Computed values

In2S5Sr2 (space group No. 164)
functional: rev-vdW-DF2
calculated band gap: 0.33 eV

β-Nb2N (space group P-31m), (11-21) surface
functional: DFT-PBEsol
work function: 4.11 eV

L10-ordered GaMn
functional: vdW-DF-cx
formation energy: -0.14 eV per atom

AlKTe2(211) surface (space group No. 140)
functional: DFT-r2SCAN
surface energy: 0.27 J/m²

Ca3Ga4O9 (space group No. 35)
functional: r2SCAN0
remark: without LO-TO splitting
highest zone-center phonon: 819 cm⁻¹

ScPd2In4 (space group P4/mmm)
functional: DFT-r2SCAN
resistivity at 300 K of a square wire 8 nm wide in r2SCAN, with any correction for spin-orbit coupling: 39.9 μΩ cm
Drude lifetime of the electrons at 300 K in r2SCAN, with any correction for spin-orbit coupling: 10.2 fs
phonon-limited resistivity at 77 K by Ziman's formula: 4.90 μΩ cm
plasma energy in r2SCAN, with any correction for spin-orbit coupling: 4.51 eV
rise of the phonon-limited resistivity with temperature at 300 K in r2SCAN, with any correction for spin-orbit coupling: 0.346 % per K
ratio of the highest to the lowest resistivity by direction in r2SCAN, with any correction for spin-orbit coupling: 1.24

Cr4InSe8 (space group No. 216)
functional: r2SCAN, with independent particles
film's extinction coefficient k at 365 nm: 1.61
film's refractive index n at 365 nm: 2.92

rock-salt InN
functional: Boltzmann equation in r2SCAN
share of the lattice thermal conductivity that is tunnelling between modes at 300 K by the Boltzmann equation in r2SCAN: 2.00 %
ratio of the best direction's lattice thermal conductivity to the worst's at 300 K by the Boltzmann equation in r2SCAN: 1.00
lattice thermal conductivity in its worst direction at 300 K by the Boltzmann equation in r2SCAN: 14.57 W/(m K)
mean width of the phonons, as a share of their frequency, at 300 K by the Boltzmann equation in r2SCAN: 4.60 %
mean lattice thermal conductivity at 300 K by the Boltzmann equation in r2SCAN: 14.57 W/(m K)
mean lattice thermal conductivity in r2SCAN at 300 K in grains of 20 nm: 5.41 W/(m K)
experiment: InN (P63mc): thermal conductivity = 1.2 W/(cm K)

S4SeZn5 (space group No. 119)
functional: r2SCANh
volume: 20.2 Å³ per atom

LiAu2Ga2 (space group P-3m1)
functional: r2SCAN+rVV10
shear modulus: 35 GPa
Young's modulus: 94 GPa

ErI6Na3 (space group No. 5)
functional: r2SCAN+rVV10
remark: 4f moments left out
magnetic moment: 0.00 μB per atom

B6LiNb2(10-10) surface (space group No. 191)
functional: r2SCAN+rVV10
surface energy: 3.06 J/m²

Nb4Si5V2 (space group No. 72)
functional: linear response in PBEsol
electron-phonon coupling λ: 0.56

CuGa3Hf2(31-2) surface (space group No. 8)
functional: r2SCAN+rVV10
surface energy: 1.98 J/m²

Sb4Ta5 (space group No. 87)
functional: r2SCAN+rVV10
density: 12.35 g/cm³
energy above competing phases: -28 meV/atom
cohesive energy: 6.10 eV/atom
states at Fermi level: 0.39 per eV per atom

ZnBe3Se4 (space group P-43m)
functional: DFT-r2SCAN
formation energy: -0.89 eV per atom